Calculated properties

cubic TaH₂ (Fm3̄m) by DFT-r2SCAN → 400–700 nm absorption cross section per volume of a sphere in water in the small-particle limit 16 μm²/μm³, 700–1350 nm absorption cross section per volume of a sphere in water in the small-particle limit 7.2 μm²/μm³
tetragonal YHfAg₄ (P4/mmm) by DFT-r2SCAN → d ln M/d ln V 0.56, bulk modulus −V(∂P/∂V) 103 GPa